Calculated properties

La6Co2Pd intermetallic [P-31m], (11-20)-oriented surface, 13.9 Å slab by r2SCAN => electronic density of states near the Fermi level (within about 0.2 eV) 1.028 states/eV per atom
CaLa2Zn intermetallic [Immm] by LDA => electronic density of states near the Fermi level (within about 0.2 eV) 0.972 states/eV per atom, average Fermi velocity 3.229 10⁵ m/s
NbMoS2Se2 [C2/m], 2D sheet, 2-layer by LDA => electronic density of states near the Fermi level (within about 0.2 eV) 0.571 states/eV per atom
Mg3WRh4 intermetallic [I4/mmm], (100)-oriented surface, 6.5 Å slab by WC => electronic density of states near the Fermi level (within about 0.2 eV) 0.583 states/eV per atom